- Si44O66 model of amorphous SiOₓ with x = 1.5, reaction Si-O + NH3 → Si-NH2 + H-O of one molecule with one Si-O bond, at one 1.61 Å bond picked as typical, with the attacked Si bonded to 4 O, and the leaving O to 2 Si at an angle of 165° to the bond: PBE0-D3(BJ) on r²SCAN+rVV10 geometries (remark: barely checked against measurements; the glass is a bond-switching model; probably about 0.2 eV too low, to judge by coupled cluster on molecules) transition-state energy relative to the gas-phase molecule and pristine glass 2.00 eV
- Ta2N [P-31m], interstitial Ga (Ga(i)) diffusion: PBEsol on r²SCAN geometries (remark: not checked against measurements) barrier to migration parallel to the (001) plane 1.62 eV, migration barrier in all three dimensions 3.09 eV, transition-state solution energy of Ga, highest saddle, vs. elemental bulk Ga 7.07 eV, true interstitial energy above the ground-state configuration on a host lattice site 0.23 eV, activation energy for migration as a true interstitial, with no stop on a host atom's site 1.38 eV
- InAlP2 [P-4m2], In-site Pt: hybrid DFT (HSE06) (remark: spin-orbit coupling matters here, and is left out; less sure for a partly filled d or f shell) transition level ε(1+/0) measured from the VBM 0.46 eV, donor ionization energy (1+/0) 1.80 eV, acceptor ionization energy (0/1-) 1.06 eV, transition level ε(0/1-) measured down from the CBM 1.21 eV, transition level ε(1-/2-) measured from the VBM 1.66 eV, transition level ε(1-/2-) measured down from the CBM 0.61 eV
- Zn-doped polar orthorhombic ZrO2 (Pca2₁) with Zn on 3.12% of cation sites and charge-compensating vacancies on 1.56% of O sites, (111) film at -2% biaxial strain, one quasi-random Zr31ZnO63 cell, uniform polarization reversal with the polar and spacer layers swapping roles: HSE06 on r²SCAN+rVV10 geometries (remark: not checked against measurements) ferroelectric switching barrier 32.5 meV per formula unit
- gaseous PH(NEt2)2, name: bis(diethylamino)phosphine: binary-encounter-Bethe (BEB) theory on Hartree-Fock orbitals with an ωB97M-V threshold (remark: not checked against measurements) 8 eV total electron ionisation (EI) cross-section 0.0308 Å², 10 eV total electron ionisation (EI) cross-section 0.588 Å², 12 eV total electron ionisation (EI) cross-section 1.50 Å², 15 eV total electron ionisation (EI) cross-section 3.67 Å², 20 eV total electron ionisation (EI) cross-section 9.79 Å², 30 eV total electron ionisation (EI) cross-section 19.3 Å²
- OH-terminated α-Al2O3(0001) with 15.3 bridging OH nm⁻², band of the antisymmetric Mo-Cl stretch of Cl bonded to Mo (2 modes per cell) at the reacting site before the step O-MoCl4* + H2O → O-MoCl3(OH)* + HCl (earlier: MoCl5 binds at O-H and loses Cl as HCl), 1.4 nm² cell: r²SCAN+rVV10 mean bond distance of the stretching bonds 2.329 Å, Cartesian force constant of the bonded pair projected onto the bond axis 10.0 eV/Å²
- gaseous InMe(OtBu), name: (tert-butoxo)(methyl)indium: binary-encounter-Bethe (BEB) theory on Hartree-Fock orbitals with an ωB97M-V threshold (remark: this method missed its lab check) maximum total electron ionization cross section σ_max 19.2 Å²
- interstitial O near the interface of SiO2 on the polar faces of Al0.25Ga0.75N, 5.1 Å into the Al0.25Ga0.75N from interface 2, the N face, (000-1), of Al0.25Ga0.75N against SiO2, bonded to 2 Al + 2 Ga at charge +2, bonded to 3 Al at charge -2: DFT (r2SCAN) (remark: one site in one model; a metastable level in HSE06; not converged with the cell's size; the same calculation in HSE06 missed its lab check) -1/-2 CTL relative to the Al0.25Ga0.75N VBM 1.67 eV
- hydroxylated monoclinic HfO2 (-111) with terminal and bridging OH densities of 2.3 and 2.3 nm⁻² respectively, reaction O-H* + SiH2(NHtBu)2 → O-SiH2(NHtBu)* + tBuNH2 (first ligand exchange), 1.31 nm² cell: r²SCAN+rVV10 (remark: not checked against measurements; a more strongly bound state lies off this path; the gas binds more strongly elsewhere, from where a barrier would be higher) reactant E_ad (negative for exothermic adsorption) -1.38 eV
- product complex of the vapor-phase ligand redistribution MoOCl3 + Al(C2H5)3 → MoO(C2H5)Cl2 + Al(C2H5)2Cl, doublet: ωB97X-D3(BJ) ΔS with respect to the free reactants at 298 K and 1 bar -213.9 J/(mol K), length of the additional O-Al bond between the two reactants 1.89 Å, O–Al Mayer BO (additional inter-reactant bond) 0.58, sum of Hirshfeld charges on the atoms of the first reactant -0.07 e, α minus β electron population on the first reactant's atoms 0.97
- NiSi2 [Fm-3m], W diffusion by exchange with a vacancy, on Ni's site, paired with a vacancy of Ni: PBEsol on r²SCAN geometries (remark: the same calculation in r2SCAN missed its lab check) activation energy of diffusion at a fixed vacancy concentration 3.17 eV
- CH3C(O)CC(CH3)O adsorbed on Mo(110) precovered with 11.4 O per nm², 1.75 nm² cell: RPBE//rev-vdW-DF2 (remark: the same calculation in rev-vdW-DF2 missed its lab check on clean surfaces; the layer has a lower arrangement that the search missed) formation energy taking CH4(g), H2O(g) and H2(g) as reference states 6.39 eV
- SiC [F-43m], interstitial F at the perfect screw dislocation, Burgers vector 1/2⟨110⟩, line along ⟨110⟩, core structure: glide set, reconstructed with a double period, one defect per 12.3 Å of line: DFT (r2SCAN) (remark: not checked against measurements) charge transition level ε(+1/-1) in the bulk, relative to the VBM 0.71 eV
- W substituting for Ni at the coincidence interface of NiAl(110) with O-terminated α-quartz SiO2(0001), one solute atom per 1.74 nm², matched at 15:8 surface cells, rotated by 30°, SiO2 strained by 2.9% and 0.8%: DFT (r2SCAN) (remark: this method missed its lab check; an idealized interface, with no sites tried inside the SiO2; the partner has distorted; the conductor would break within itself first; the fracture surfaces are metastable; the bare oxygen-rich face may have a lower form) change in ideal work of separation per segregant atom, Rice-Wang thermodynamic model, segregant on the NiAl fracture surface (negative if embrittling) 0.10 eV, solute-induced change in the work of separation per unit area, with the solute left on the NiAl fracture surface 0.01 J/m²
- reactant complex of the gas-phase ligand exchange Co(tmeda)Cl2 + SiH2Cl2 → CoH(tmeda)Cl + SiHCl3, quartet; tmeda: tetramethylethylenediamine: ωB97X-D3(BJ) ΔS with respect to the free reactants at 298 K and 1 bar -162.3 J/(mol K), sum of Hirshfeld charges on the atoms of the first reactant 0.04 e, α minus β electron population on the first reactant's atoms 2.99
- alpha-quartz GeO2, Ge-site Y, charge +1, spin 1, about C1 symmetry, nucleus: O with 1 Ge at 1.70 Å and 1 Y at 2.01 Å, 3.03 Å from the atom with the most spin: r²SCAN on HSE06 geometries (remark: a lower, rearranged state exists; the ground state is unsure) e²qQ/h for ¹⁷O -4.88 MHz, Voronoi spin population of the atom 0.044 electrons